Simulation summary

[DFT (PBEsol)] Ca-In-Pd compound CaIn₃Pd₄ (space group Im-3m, cubic) (remark: doubtful): mixing enthalpy with respect to Pm-3m CaPd and Pm-3m InPd = -36.30 meV per atom